First-principles data

When a surface O atom (bonded to 3 Ru, and to Hf of the adsorbate; 0.1 Å above the adsorbate-free surface's top heavy atom) beside intact adsorbed HfCp(NMe2)3 on Ru(0001), with a quarter layer of O in hcp hollows (2×2) (coverage 0.99 per nm²) is calculated with PBEsol ΔSCF on r2SCAN+rVV10 geometries (remark: its lab check passed, but had no case like this), the binding energy of the O 1s photoemission line (zero at the Fermi level, calibrated using one measured line) is 530.95 eV.
We ran transition-state theory on r2SCAN+rVV10 on the reaction Ru(EtCp)2 → C14H17Ru* + H* (by C-H scission; Ru(EtCp)2 = bis(ethylcyclopentadienyl)ruthenium) at a full inhibitor layer of aniline (bound by aniline → C6H6N* + ½ H2; 2.0 per nm²), less one molecule per cell, on bare Co(0001) (1.47 nm² cell, gas at 10 Pa) (remark: not checked against measurements; an unconfirmed saddle; assumes that the H is carried off; with estimated vibrations) and found that its log10 of the site-normalised net rate (s⁻¹) at 150 °C, parallel reactions not considered is 4.2, its log10 of the site-normalised net rate (s⁻¹) at 250 °C, parallel reactions not considered is 4.1 and its log10 of the site-normalised net rate (s⁻¹) at 350 °C, parallel reactions not considered is 4.0.